DFT results

Formula  Symmetry  Case  Theory  Electron potential-energy step across the fault, towards the cation face [eV]
BN  P63mc  I1 stacking fault on (0001)  PBEsol on r2SCAN geometries  -0.046
aluminum nitride  P63mc  growth-type intrinsic stacking fault (I1) on (0001), in-plane biaxial strain of −2% (negative = compressive)  HSE06 on r2SCAN geometries  -0.229
gallium(III) arsenide  F-43m  (111) CTB, rotation-type twin, compressed by 3% perpendicular to the fault plane, constant-stress enthalpy including the work term  PBEsol on r2SCAN geometries  0.001
gallium(III) nitride  F-43m  (111) CTB, twinned by rotation, polarity preserved  LDA on r2SCAN geometries  0.079
GaP  P63mc  inclusion of four cubically stacked layers on (0001), both faces together  PBEsol on r2SCAN geometries  0.018
silicon carbide  F-43m  (111) CTB, rotational twin, ε_zz = +3% (z normal to the twin plane), with the work term at that fixed stress included  LDA on r2SCAN geometries  0.087
indium(III) phosphide  F-43m  (111) CTB, rotation-type twin, compressed by 3% perpendicular to the fault plane, constant-stress enthalpy including the work term  HSE06 on r2SCAN geometries  0.023
zinc(II) sulfide  F-43m  three-layer twin on (111), both boundaries taken together  LDA on r2SCAN geometries  0.005